Calculated properties

formula  space group  case  functional  remark  Marcus capture barrier (hole capture at charge -3) [eV]
monoclinic HfO$_{2}$  P2$_{1}$/c, #14  $\mathrm{Li_{Hf}}$ center, net spin moment: 1 μB for charge -2, 0 μB for charge -3  HISS  one charge is never the lowest (negative U); the host also self-traps holes; such barriers missed their lab check, and real ones can be far lower  0.03